Re3Tc (Pm-3m) by DFT-r2SCAN → net magnetic moment 0.00 μB per atom
rhombohedral Hg2ZrF6 (#146) by DFT-r2SCAN → net magnetic moment 0.00 μB per atom